First-principles data

The (101) surface of Zr5AlPb2 (space group I4/mcm) was studied in r²SCAN, where its electron work function equals 3.69 eV.
The (107) facet of Zr4Cu3 (space group No. 139) was studied in r²SCAN, where its electron work function equals 3.93 eV.
Within r²SCAN, the (10-1) facet of Sc5Ga3 (space group No. 12) is found to have an electron work function of 3.59 eV.
Within r²SCAN, the (10-1) facet of Lu6Te2S (space group No. 14) is found to have an electron work function of 2.89 eV.
Within r²SCAN, the (210) surface of Nb3P (space group P42/n) is found to have an electron work function of 3.56 eV.
Within r²SCAN, the (41-50) surface of Gd3Pd4 (space group R-3) is found to have an electron work function of 3.26 eV.
The (31-1) facet of Ni3Pd4 (space group No. 12) was studied in r²SCAN, where its electron work function equals 4.77 eV.
The (10-1) surface of Nb2VC2 (space group C2/c) was studied in r²SCAN, where its electron work function equals 3.87 eV.
Within r²SCAN, the (010) facet of VNi2P3 (space group No. 62) (without spin polarization) is found to have an electron work function of 5.17 eV.
Within r²SCAN, the (102) surface of Sc2IrIn (space group P4/mmm) is found to have an electron work function of 3.79 eV.
The (310) facet of Ta2Si (space group No. 140) was studied in r²SCAN, where its electron work function equals 4.25 eV.
The (110) facet of B2 ScAl (space group No. 221) was studied in r²SCAN, where its electron work function equals 3.74 eV.
The (10-10) facet of Zr2CS MAX phase was studied in GGA-PBEsol, where its electron work function equals 3.50 eV.
The (103) facet of Mo2Si (space group No. 140) was studied in r²SCAN, where its electron work function equals 4.31 eV.
The (211) facet of Sr2Ir (space group No. 225) was studied in r²SCAN, where its electron work function equals 2.47 eV.
Within r²SCAN+rVV10, the (10-11) facet of TbAl2Si2 (space group No. 164) is found to have an electron work function of 3.55 eV.
Within GGA-PBEsol, the (101) facet of Pt2Si (space group No. 139) is found to have an electron work function of 5.01 eV. Measurements on Pt2Si (I4/mmm) find a work function of 5.6 eV.
Within r²SCAN, the (110) facet of Ni2Pd3 (space group No. 15) is found to have an electron work function of 4.75 eV.
Within r²SCAN+rVV10, the (0001) surface of Y4As3 (space group R-3m) is found to have an electron work function of 4.00 eV.
Within r²SCAN, the (112) facet of tetragonal Cr2B (without spin polarization) is found to have an electron work function of 4.03 eV. As measured, Cr2B (Fddd) has a work function of 2.46 eV (extrapolated to 0 K from linear high-temperature dependence).
Within r²SCAN, the (312) facet of La4C5Cl2 (space group No. 12) is found to have an electron work function of 1.99 eV.
The (20-1) facet of MgAg3Sn (space group No. 11) was studied in r²SCAN, where its electron work function equals 4.21 eV.
Within r²SCAN, the (105) facet of LuRu2Si2 (space group No. 139) is found to have an electron work function of 3.91 eV.
Within r²SCAN+rVV10, the (20-21) facet of CaCu5-type SrPt5 is found to have an electron work function of 4.32 eV.